Computed values

We ran PBE on RuWO5 in I4mm and found that its cell volume per atom is 17.2 Å³ per atom.
When PbZnSTe in P4/mmm is calculated with PET-MAD-S 1.6 (machine-learned potential), the cell volume per atom is 25.9 Å³ per atom.